We ran r2SCAN+rVV10 on a loss peak (mostly the antisymmetric C-H stretch of CH3 bonded to N) in the infrared difference spectrum (after less before, reacting groups only, field normal to the surface, 20 cm-1 line width) of the step O-Hf(C5H5)(NMe2)2* → O-HfH(C5H5)(NMe2)* + MeN=CH2 (earlier: HfCp(NMe2)3 binds at O-H and loses NMe2 as HNMe2) on Q³ α-cristobalite SiO2(101) surface (4.9 SiOH nm⁻²) (1.6 nm² per periodic cell) (remark: not checked against measurements; the product may have lower forms) and found that its infrared intensity lost (per cell, as that of one line of the same height) is 42 km/mol.
When a loss peak (mostly the Ge-H stretch of GeH bonded to Ge and two Si) in the infrared difference spectrum (after less before, reacting groups only, field normal to the surface, 20 cm-1 line width) of the step Cl* + H* → HCl(g) (at the two atoms of one dimer (Ge-Cl and Ge-H)) on otherwise pristine 2×1-reconstructed silicon (001) surface (2.4 nm² per periodic cell) is calculated with r2SCAN+rVV10 (remark: not checked against measurements; this method's intensities are noisy on Si and Ge, and weak ones by twofold or more; the product may have lower forms), the infrared intensity lost (per cell, as that of one line of the same height) is 14 km/mol.
We ran r2SCAN+rVV10 on a loss peak (mostly the scissor of NH2 bonded to Si) in the infrared difference spectrum (after less before, reacting groups only, field normal to the surface, 20 cm-1 line width) of the step N-H* + Si(nPr)Cl3 → N-Si(nPr)Cl2* + HCl on (0001)-oriented β-Si3N4 with 6.0 NH2 and 6.0 NH surface species per nm² (1.5 nm² per periodic cell) (remark: not checked against measurements; the product may have lower forms) and found that its infrared intensity lost (per cell, as that of one line of the same height) is 60 km/mol.
When a loss peak (mostly the O-H stretch of OH bonded to Hf) in the infrared difference spectrum (after less before, reacting groups only, field normal to the surface, 20 cm-1 line width) of the step O-H* + ZnEt2 → O-ZnEt* + C2H6 on hydroxylated (-111) face of monoclinic-phase HfO2 with singly coordinated OH at 2.3 nm⁻² and bridging OH at 2.3 nm⁻² (1.3 nm² per periodic cell) is calculated with r2SCAN+rVV10 (remark: not checked against measurements; the product may have lower forms), the infrared intensity lost (per cell, as that of one line of the same height) is 13 km/mol.
We ran r2SCAN+rVV10 on a loss peak (mostly the symmetric C-H stretch of CH3 bonded to C) in the infrared difference spectrum (after less before, reacting groups only, field normal to the surface, 20 cm-1 line width) of the step Et* + H* → C2H6 (earlier: C2H6 dissociates at a bond to H) on bare ruthenium (0001) substrate (1.0 nm² per periodic cell) (remark: not checked against measurements; the product may have lower forms) and found that its infrared intensity lost (per cell, as that of one line of the same height) is 5.3 km/mol.